Relaxed structures from a DFT study of an O vacancy holding one H in amorphous In-La oxide (In:La = 5:1)

They can include metastable forms and reference structures, such as a clean host or a free molecule. Learned potentials proposed many of the starting structures, and made any amorphous part.

A periodic cell (HIn50La10O89, charge +1), relaxed in HSE06:
150
Lattice="12.7998 0 0 0 12.7998 0 0 0 12.7998" pbc="T T T"
O 12.68 8.245 0.065
O 11.642 3.501 0.241
In 1.566 6.687 0.283
La 1.521 2.951 0.355
In 11.064 1.481 0.723
In 8.056 0.594 0.878
O 4.743 8.898 0.856
In 1.039 11.958 0.891
O 9.481 6.113 0.97
O 10.021 12.264 1.104
In 6.57 10.019 1.21
O 6.332 1.874 1.33
O 3.157 5.588 1.298
O 3.655 2.508 1.351
O 0.141 1.021 1.495
In 11.123 4.994 1.52
In 4.796 6.847 1.469
In 4.603 0.496 1.694
O 0.027 6.2 1.736
O 6.681 12.098 1.685
O 9.326 2.069 1.868
O 10.687 8.519 1.929
O 6.775 6.13 1.979
O 2.97 11.912 2.035
O 2.142 8.197 2.069
In 12.774 8.508 2.235
In 3.435 9.856 2.213
O 8.168 9.433 2.322
In 10.013 10.515 2.342
La 7.324 3.731 2.403
O 0.122 10.653 2.363
O 0.971 3.612 2.501
In 3.215 4.113 2.866
O 5.405 10.349 3.079
La 8.909 7.295 3.168
In 0.69 1.731 3.424
O 10.896 5.092 3.525
O 4.701 7.405 3.619
O 5.232 4.175 3.727
In 0.3 5.382 3.737
O 9.15 12.073 3.715
O 4.825 0.193 3.829
In 9.614 1.299 3.848
In 6.875 12.121 3.788
O 11.618 1.633 4.223
O 2.71 2.426 4.183
In 2.576 7.549 4.198
O 0.303 7.577 4.2
O 10.947 10 4.239
O 1.211 12.71 4.239
O 7.402 1.387 4.284
O 7.974 4.974 4.304
O 2.385 5.451 4.268
O 2.861 9.852 4.338
In 3.1 11.974 4.431
In 6.072 6.001 4.538
In 12.716 11.159 4.55
In 5.869 9.176 4.67
O 7.252 7.71 4.938
La 5.049 2.143 5.106
O 9.927 7.238 5.263
O 7.346 10.748 5.272
O 0.061 4.229 5.454
In 9.594 11.077 5.591
La 9.934 4.768 5.66
In 11.745 8.342 5.678
O 9.603 2.234 5.76
In 1.867 3.121 5.94
O 11.462 12.142 6.029
O 0.467 9.864 6.246
O 3.012 7.617 6.257
In 11.541 1.455 6.41
O 5.022 9.84 6.482
O 2.834 11.79 6.528
In 7.876 1.462 6.553
O 5.503 6.338 6.69
In 2.706 9.699 6.663
O 3.522 2.033 6.843
O 6.59 3.097 6.787
O 6.021 0.447 6.929
O 0.73 1.679 6.901
O 10.3 9.552 6.888
In 8.857 7.921 6.973
O 8.68 12.358 7.047
O 11.719 6.813 7.182
In 3.53 5.879 7.344
In 6.679 11.235 7.264
In 12.718 5.018 7.393
O 11.181 3.566 7.476
O 1.994 4.524 7.464
O 8.558 5.801 7.569
In 2.162 0.476 7.793
In 6.701 4.909 7.753
O 7.354 9.139 7.843
H 1.092 7.364 7.933
In 5.368 8.33 7.879
La 11.937 10.997 8.176
O 4.782 4.353 8.516
O 11.13 0.659 8.55
La 5.134 1.963 8.628
O 3.398 9.119 8.65
O 8.631 1.974 9.022
O 9.678 7.814 9.026
In 9.045 12.724 9.128
In 10.749 2.598 9.227
In 11.732 7.369 9.239
O 0.966 12.215 9.242
O 7.217 11.633 9.307
O 0.033 5.476 9.416
O 3.191 6.115 9.45
In 1.952 7.792 9.38
O 3.033 1.38 9.524
O 0.021 9.102 9.682
La 2.178 3.925 9.824
In 9.016 6.004 9.843
O 5.666 7.683 9.786
O 10.102 11.091 9.811
O 7.138 4.9 9.884
O 12.706 2.758 10.245
La 8.212 9.393 10.286
O 4.52 11.451 10.255
In 5.049 5.643 10.438
O 9.86 4.092 10.456
In 12.762 0.606 10.628
O 6.266 1.823 10.742
In 7.93 3.085 10.736
O 11.037 6.531 11.117
In 6.257 12.293 11.118
In 3.033 12.588 11.064
In 11.953 4.632 11.18
La 4.389 9.263 11.19
O 4.036 3.841 11.268
O 8.394 7.247 11.443
O 10.889 0.922 11.527
O 2.245 8.029 11.458
In 0.687 9.663 11.605
O 8.239 12.793 11.726
O 1.151 4.921 11.921
O 6.524 10.247 11.932
In 10.311 11.609 11.883
O 1.536 0.835 12.049
O 12.446 11.47 12.013
O 9.663 9.663 12.174
O 2.326 10.827 12.246
O 5.479 6.479 12.291
O 4.653 0.435 12.393
In 5.197 2.613 12.444
O 7.313 3.894 12.624
In 10.455 7.838 12.679
In 7.478 6 12.751
